Calculated properties

Si(100)-(2×1), with one OH and one H on each dimer, and every OH on the same side of the row, reaction O-H* + AlMe3 → O-AlMe2* + CH4 (first ligand exchange), 1.18 nm² cell / HSE06-D3(BJ)//r2SCAN+rVV10 (remark: its k-points omit Γ, so the gap may be too wide) / E_LUMO of the reacted slab vs. vacuum (any gas-phase product removed) -3.57 eV